Simulation summary

According to harmonic transition-state theory on rev-vdW-DF2, the surface reaction CHCHCCHO_ads → CHCHCCO_ads + H_ads on single-crystal Ir(100) (remark: this method missed its lab check on barriers) has a 200 °C forward rate constant, log10(k/s⁻¹) of 8.1, a 300 °C forward rate constant, log10(k/s⁻¹) of 9.2, a 400 °C forward rate constant, log10(k/s⁻¹) of 10.0 and a log10 of the reverse rate coefficient in s⁻¹ per surface site at 300 °C, for unit coverages of the reacting species of 7.6.

According to DFT-HSE06, a V_O–N complex near the HfO2/GaN(0001) interface (Ga-face (0001) GaN/a-HfO2 interface 1, 0.8 Å into the HfO2) (remark: one site in one model) has a M_tot (spin) for charge state 0 of 1 Bohr magnetons, a distance from the N atom to its nearest bonded neighbor, Ga, in the 0 charge state of 1.895 Å, an IAO-based partial atomic charge on N at total charge 0 of -0.68 e and a largest Hirshfeld atomic magnetic moment, on N, in charge state 0 of 0.75 Bohr magnetons.

At the rev-vdW-DF2 level, the reaction Ni(CH2CHCH2)2* → Ni(CH2CHCH2)* + CH2CHCH2* on Ni-terminated δ-Ni2Si(100) (axes b < a < c) precovered with 2.9 N(CH3)2 per nm² (periodic surface cell of 1.05 square nanometres) (remark: the layer rearranges into a higher form than its reference, and a lower one may exist; DFT didn't follow the whole path) shows a transition-state Ni–C bond length for the bond being broken of 2.02 Å, a modulus of the imaginary harmonic frequency of the transition structure on a rigid slab of 62 cm⁻¹, a Q_ads^TS (Bader, net) of -0.54 e and a zero-point energy correction to the forward activation energy of -0.01 eV.

At the ωB97M-V/SMD//B3LYP-D4 with 12 explicit outer waters plus a DLPNO-CCSD(T) correction found without them level, the aqueous deprotonation reaction [Pb(H3SiO4)(H2O)3]⁺ → [Pb(H3SiO4)(OH)(H2O)2] + H⁺ (ligand, in any protonation state: silicate) (remark: the same calculation in ωB97M-V/SMD missed its lab check; the method's mean absolute error on like measurements is 1.9 log units) shows a pKa value at 25 °C of 7.4.

According to DFT-r2SCAN, an O atom (bonded to 2 In and 1 Ga; to 1 In and 2 Ga without the defect; 2.35 Å from the defect) at an O vacancy (charge +2; the missing O was bonded to 3 In and 1 Ga; nearest metals Ga at 1.8 Å, In at 2.1 Å, In at 2.1 Å, In at 2.6 Å and Ga at 3.8 Å) in indium gallium oxide (amorphous, 2 In per 1 Ga) (remark: such values missed their lab check; a learned potential made the glass; includes a lasting rearrangement of the glass) has an oxygen-17 quadrupolar coupling C_Q of 3.53 MHz and an EFG asymmetry parameter η of 0.41.

At the rev-vdW-DF2 on r2SCAN+rVV10 geometries level, one Cd atom on free-standing single-layer 1T-PtSe2 with one Pt atom removed (remark: not checked against measurements; may not be converged; a trap on the path costs more to leave; from below, a trap on the path costs more to leave; leaving the opening costs more) shows a permeation barrier through the sheet from the upper side, relative to the adsorption site where the atom lands of 0.23 eV and a through-layer migration barrier for an atom landing on the lower face, relative to its landing site of 0.80 eV.

At the DFT-PBEsol level, the band of the O-H stretch of OH bonded to Si (the higher in wavenumber of 2 such; one mode per cell) at the reacting site before the step La-O-H* + HfCl4 → La-O-HfCl3* + HCl (earlier: LaCp3 binds at O-H and loses Cp as CpH, then H2O replaces the grafted group's Cp with OH, releasing CpH (twice)) on Q³ α-cristobalite SiO2(101) surface (4.9 SiOH nm⁻²) (slab model with a cell area of 1.6 nm²) (remark: such values missed their lab check in r2SCAN+rVV10; other bonds also changed, which the equation doesn't show) shows a vibrational frequency in the harmonic approximation of 3731 cm⁻¹.

According to DFT-r2SCAN, As-doped diamond (Fd-3m) with [As] = 2.8×10²¹ cm⁻³ (1.56 at.% on C sites) (neutral impurities periodically arranged on sites of -43m symmetry, cell dimensions from r2SCAN for the undoped crystal) (remark: not checked against measurements) has an average distance from As to its nearest neighbors of 1.764 Å, an off-site displacement of the arsenic atom of 0.00 Å and a mean nearest-neighbour distance at the substitution site in the pristine host of 1.541 Å.

According to r2SCAN+rVV10, a freestanding (010)-oriented ZrO2 thin film 2 cation layers thick, cut from the ferroelectric orthorhombic Pca2_1 phase (polar c axis, 2 O replaced with F (2 F per O) on each face of a 27 Å² surface cell) (remark: not checked against measurements; the bare film is only metastable; it may have no barrier to the lower form; only metastable) has an IP − IP_bare (each from the bulk valence band edge and averaged over both faces) of 2.73 eV.

According to HSE06 ΔSCF on r2SCAN+rVV10 geometries, a surface N atom (bonded to 3 Al, and to Al of the adsorbate; 1.8 Å below the adsorbate-free surface's top heavy atom) beside the adsorbed product of the step N-AlMe(OiPr)* + N2H4 → N-Al(OiPr)(NHNH2)* + CH4 (earlier: AlMe2(OiPr) monomer binds at N-H and loses Me as CH4) on AlN(10-10), with one NH2 on each top Al and one H on each top N (coverage 1.08 per nm²) (remark: its lab check passed, but had no case like this; the product may have lower forms) has a N 1s BE (vs. E_vac of the adsorbate-free surface, one-point calibration to experiment) of 400.70 eV and a N 1s core-level shift with respect to the substrate line of -0.24 eV.

At the DFT-r2SCAN level, the recoil ejection of HfCl from the surface of monoclinic HfO2(-111), starting from the bare surface, with 2 Cl put in place of O at 0.8 per nm² (outward-normal kick to the whole HfCl group incl. shared ligands, 5 Hf-O, 1 Hf-Cl and 1 Cl-Hf bonds to the surface, Hf 1.77 Å below the highest atom, 1.31 nm² cell, 0 K) shows a mean length of its Hf-O bonds to the surface before the kick of 2.12 Å, a hafnium–chlorine bond length to the surface before the kick of 2.96 Å, a chlorine–hafnium bond length to the surface before the kick of 2.67 Å, a Hf-Cl interatomic distance within the group, before the kick of 2.56 Å, a total Bader charge of the group before recoil of 1.92 e and a QTAIM charge of the kicked Hf atom prior to the kick of 2.61 e.

According to RPBE on r2SCAN+rVV10 geometries, a shorted Hf0.5Zr0.5O2 FeCAP (Pca21 phase, (001) orientation) with ZrN(110) on both sides (single-domain ordered-alloy slab with 8 cation planes, rock-salt-structured ZrN strained to match it, abrupt contacts, P = 0 for cubic fluorite) (remark: the same calculation in r2SCAN+rVV10 missed its lab check; the electrode is strained by up to 6.4%; an electrode reconstructed; includes any change in the interface's bonding) has a switching-induced shift of the electron injection barrier (P away from minus toward the electrode) of 0.24 eV.

According to RPBE//rev-vdW-DF2, the SiH2I/CoSi(100) adsorption system (Co/Si-terminated, precovered with 13.7 Si atoms nm⁻²) (periodic surface cell of 1.17 square nanometres) (remark: the same calculation in rev-vdW-DF2 missed its lab check on clean surfaces) has a formation energy E_f with respect to gaseous SiH4, HI and H2 of -1.17 eV and an adsorption energy relative to that on the clean surface (positive = destabilized) of 0.61 eV.

According to B3LYP-D4/C-PCM, the fifth transition state in the aqueous cleavage of the Si-N bond of Si(NHSiH3)(NH2)2-NHSiH3 (a cluster model of silicon nitride) by H2F3⁻ (3 further explicit waters, etchant at 1 mol/L, associative path; at this point: H transfer) has a Si-N bond distance (bond to the leaving group) of 1.968 Å and an imaginary frequency magnitude of 989 cm⁻¹.

At the r2SCAN with HSE06 band edges level, Sn_P in AlInP2 in P-4m2 (remark: this method missed its lab check on levels) shows a zero-phonon line for electron capture in charge state 0 of 1.29 eV, a reorganisation energy λ for electron capture by a centre of charge 0 of 0.27 eV, a mean phonon energy ħω for electron capture at q = 0 of 28 meV, a lower limit on the Huang–Rhys factor for electron capture by a center of charge 0 of 9.7, a classical activation energy for non-radiative electron capture by a centre of charge 0 of 0.94 eV and a luminescence band width at room temperature for capture of an electron by the defect with charge 0 of 0.29 eV.

At the r2SCAN on r2SCAN+rVV10 geometries level, the reaction Si-C + CH3OH → Si-OCH3 + H-C of one molecule with one Si-C bond in amorphous organosilicate dielectric (SiCOH) with a CH2 bridge fraction of 0.25 (model composition Si32C16O48H32) (attack at the Si of one SiO2C2 unit, 1.88 Å bond taken as typical, leaving C attached to 2 H and 2 Si at 107°, 108° and 118° to this bond) (remark: the same calculation in r2SCAN+rVV10 missed its lab check on reaction energies; the glass is a bond-switching model) shows a Δ_rE relative to the infinitely separated molecule and glass, negative if exoergic of -0.22 eV.